Simulation summary

| formula | space group | case | method | remark | result |
|---|---|---|---|---|---|
| Ca4GaSn3 | Pmm2 | - | DFT (r2SCAN) | - | majority-minus-minority spin polarisation of the current 0.00 %; lowest plasma frequency ωp along any direction 0.98 eV; largest plasma energy ħω_p along any direction 3.47 eV; ρ0λ 48.0 10⁻¹⁶ Ω m²; best-axis ρλ product 24.3 10⁻¹⁶ Ω m²; resistivity–mean free path product along the least favorable axis 198.2 10⁻¹⁶ Ω m² |
| Nb2Se3 | P2_1/m, monoclinic | - | DFT (r2SCAN) | - | bulk modulus B 71 GPa |
| Mg2Al2Se5 | P-3m1, trigonal | - | rev-vdW-DF2 | - | density ρ 3.91 g cm⁻³; decomposition energy ΔEd (compound minus competing phases) 20 meV per atom |
| LiSiB | P6_3mc, hexagonal | - | DD-RSH-CAM | - | calculated band-gap energy 1.15 eV |
| Ca5P8 | C2/m, monoclinic | - | DFT (r2SCAN) | - | maximum directional lattice thermal conductivity at 300 K from the Boltzmann transport equation with r2SCAN 5.88 W m-1 K-1; fraction of bulk lattice thermal conductivity retained at a grain size of 50 nm at 300 K (r2SCAN) 60.2 % |
| AgZn3GaS5 | P1, triclinic | - | DFT (r2SCAN) | - | bulk modulus B 74 GPa |
| ZnBeO2 | Pna2_1, orthorhombic | temperature: 300 | Boltzmann equation in the hybrid HSE06 | - | directionally averaged HSE06 κL at 300 K 22.63 W m-1 K-1; HSE06-BTE phonon thermal conductivity at 300 K, minimised over all directions 20.34 W m-1 K-1; anisotropy factor κ_lat(max)/κ_lat(min) at T = 300 K from the BTE with the HSE06 hybrid functional 1.17; average phonon linewidth-to-frequency ratio at 300 K from the Boltzmann transport equation with HSE06 0.91 %; κC/(κP + κC) at 300 K (phonon BTE, HSE06) 1.72 % |
| ScTi2N3 | Immm | - | DFT (r2SCAN) | - | bulk modulus B 266 GPa |
| CaTi2O5 | Pmmn | - | r²SCAN with the gap of HSE06, with independent particles | - | largest principal static electronic refractive index n(0) 2.02; effective single-oscillator energy 9.3 eV |
| Cd2Sn2SbP3 | C2, monoclinic | (010) surface plane | DFT (r2SCAN) | - | γ_surf 0.63 J m-2 |
| antiperovskite Nd3InN | Pm-3m, cubic | - | DFT (r2SCAN) | - | line resistivity at 8 nm linewidth and 300 K (square cross-section, r2SCAN with any spin-orbit coupling correction) 53.9 uOhm cm; Drude relaxation time at 300 K (r2SCAN, with any spin-orbit correction) 15.3 fs; r2SCAN Ziman electron-phonon resistivity at 77 K, SOC-corrected where applicable 5.18 uOhm cm; plasma frequency (r2SCAN, with any SOC correction) 3.20 eV; (1/ρ)(dρ/dT) of the phonon-limited resistivity at 300 K in r2SCAN with any SOC correction 0.373 % per K; resistivity anisotropy ρ_max/ρ_min (r2SCAN, with any spin-orbit correction) 1.00 |
| Ti3Sn2O10 | P1, triclinic | - | TASK | - | calculated energy difference ΔEg between the smallest direct and fundamental band gaps in TASK 0.00 eV |
| CrB-type NbB | - | - | G₀W₀@r²SCAN | - | G0W0 electron lifetime at 2 eV 13.4 fs; G0W0 electron inelastic mean free path at 2 eV 8.9 nm; G0W0 electron inelastic mean free path at 5 eV 1.5 nm; G0W0 hole lifetime at 2 eV 15.2 fs; hole IMFP at 2 eV (G0W0) 5.4 nm |
| Pt2Ge3 | Pnma | - | HSE06 with spin-orbit coupling | - | base-10 logarithm of the electron carrier concentration per cubic centimeter at 300 K, calculated with the HSE06 hybrid functional 21.67 |
| Zn2Fe7O12 | I4_1/amd, tetragonal | element: Fe | PBEsol+U+V (U and V by linear response) | - | largest magnetic moment on any atom calculated with PBEsol+U+V 3.96 μ_B |
| LiPrAg2P2 | P-3m1, trigonal | - | hybrid DFT (HSE06) | 4f levels left out | calculated min. direct gap 1.07 eV |